Calculated properties

Calculations on the gas-phase ligand exchange SnCl2 + GeH4 → SnHCl + GeH3Cl with ωB97X-D3(BJ) yield a newly formed Sn–H bond distance in product 1 of 1.77 Å, a Mayer bond order of the new Sn-H bond in the first product of 0.96, a Sn Hirshfeld charge (first product) of 0.39 e, a r_Ge–Cl (new bond in product 2) of 2.15 Å, a second-product Mayer bond order for the newly created Ge–Cl bond of 1.01 and a Hirshfeld partial charge q(Ge) in the second product of 0.33 e.
With ωB97X-D3(BJ), we obtain for the gas-phase ligand exchange SnCl4 + SiH(CH3)3 → SnHCl3 + SiCl(CH3)3 a newly formed Sn–H bond distance in product 1 of 1.69 Å, a Mayer bond order of the new Sn-H bond in the first product of 0.91, a Sn Hirshfeld charge (first product) of 0.55 e, a r_Si–Cl (new bond in product 2) of 2.08 Å, a second-product Mayer bond order for the newly created Si–Cl bond of 1.09 and a Hirshfeld partial charge q(Si) in the second product of 0.39 e.